Simulation summary

orthorhombic titanium tin oxide (Ti₃SnO₈) in Immm was studied in HSE06, where its HSE06 Fermi surface complexity factor for electrons equals 1.5, its effective mass m* of electrons along the axis of smallest mass from the HSE06 hybrid functional equals 0.65 m₀, its me* (HSE06, heaviest direction) equals 5.58 m₀, its smallest HSE06 direct gap between the first and second conduction bands near the band edge equals 0.18 eV, its assured HSE06 conduction-band complexity factor equals 1.5 and its assured m*_DOS,e (HSE06) equals 1.24 m₀.
Within HSE06, cubic holmium scandium oxide (Ho₃ScO₆) in Ia3̄ (remark: without spin-orbit coupling) is found to have a HSE06 Fermi surface complexity factor for electrons of 0.9, an effective mass m* of electrons along the axis of smallest mass from the HSE06 hybrid functional of 0.61 m₀, a me* (HSE06, heaviest direction) of 0.61 m₀, a smallest HSE06 direct gap between the first and second conduction bands near the band edge of 0.71 eV, an assured HSE06 conduction-band complexity factor of 0.9 and an assured m*_DOS,e (HSE06) of 0.59 m₀.
PrInO3 in Pnma was studied in HSE06 (remark: without spin-orbit coupling), where its HSE06 Fermi surface complexity factor for electrons equals 1, its effective mass m* of electrons along the axis of smallest mass from the HSE06 hybrid functional equals 0.36 m₀, its me* (HSE06, heaviest direction) equals 0.43 m₀, its smallest HSE06 direct gap between the first and second conduction bands near the band edge equals 2.22 eV, its assured HSE06 conduction-band complexity factor equals 1 and its assured m*_DOS,e (HSE06) equals 0.39 m₀.
clinoenstatite-type magnesium metagermanate was studied in HSE06, where its HSE06 Fermi surface complexity factor for electrons equals 1, its effective mass m* of electrons along the axis of smallest mass from the HSE06 hybrid functional equals 0.37 m₀, its me* (HSE06, heaviest direction) equals 0.41 m₀, its smallest HSE06 direct gap between the first and second conduction bands near the band edge equals 2.27 eV, its assured HSE06 conduction-band complexity factor equals 1 and its assured m*_DOS,e (HSE06) equals 0.38 m₀.